[rev-vdW-DF2] Mo(acac)3* -> Mo(CH3C(O)CC(CH3)O)(acac)2* + H* on Mo(110), acac precoverage 1.1 per nm², 1.75 nm² cell, acac: acetylacetonate (remark: the layer rearranges into a higher form than its reference, and a lower one may exist; the search may have missed a lower arrangement of the layer): length of the breaking C-H bond in the transition state = 1.52 angstrom, magnitude of the TS imaginary frequency with the slab atoms held fixed = 1037 1/cm, q_Bader(ads) at the TS = -2.91 e, zero-point energy contribution to the forward activation barrier = -0.12 eV
[rev-vdW-DF2] CHF2(a) → CF2(a) + H(a) on the Rh(100) facet: length of the breaking C-H bond in the transition state = 1.37 angstrom, magnitude of the TS imaginary frequency with the slab atoms held fixed = 243 1/cm, q_Bader(ads) at the TS = -0.29 e, zero-point energy contribution to the forward activation barrier = -0.13 eV
[rev-vdW-DF2] reaction Ru(C6H6)(chd)* → Ru(cyclo[CH2CHCHCHCHCH])(C6H6)* + H* on Al-terminated RuAl(100) precovered with 14.9 Al per nm², 1.61 nm² cell, chd: 1,3-cyclohexadiene (remark: the barrier may be too high, as the path starts above the reactants' lowest state; the layer is metastable; the barrier may be too low, as DFT didn't follow the whole path): length of the breaking C-H bond in the transition state = 1.56 angstrom, magnitude of the TS imaginary frequency with the slab atoms held fixed = 673 1/cm, q_Bader(ads) at the TS = -1.16 e, zero-point energy contribution to the forward activation barrier = -0.14 eV
[rev-vdW-DF2] the reaction cyclo[CH2CH2CHCHCH]* → CpH* + H* on Si-terminated ZrSi2(021) (axes c < a < b): length of the breaking C-H bond in the transition state = 1.76 angstrom, magnitude of the TS imaginary frequency with the slab atoms held fixed = 624 1/cm, q_Bader(ads) at the TS = -0.80 e, zero-point energy contribution to the forward activation barrier = -0.19 eV